crystal	case	theory	remark	core-level Co 2p3/2 binding-energy shift (relative to the substrate's own line) [eV]
pristine Co(0001)	surface Co atom (bonded to H and 9 Co, and to Si of the adsorbate; 0.1 Å above the adsorbate-free surface's top heavy atom) beside reacted SiHMe3 (split into C3H9Si (on Co) and H (on Co)), θ = 1.19 nm⁻²	RPBE ΔSCF on r2SCAN+rVV10 geometries	its lab check passed, but had no case like this; other products may be lower; about the mean of a spin-split line	-0.17
clean CoSi2(111) surface with Si–Co–Si trilayer termination	surface Co atom (bonded to 7 Si, and to Br of the adsorbate; 0.5 Å below the adsorbate-free surface's top heavy atom; one of 2 alike) beside reacted Br2 (split into 2 × Br (on Co and Si)), θ = 0.91 nm⁻²	RPBE ΔSCF on r2SCAN+rVV10 geometries	its lab check passed, but had no case like this; other products may be lower	-0.31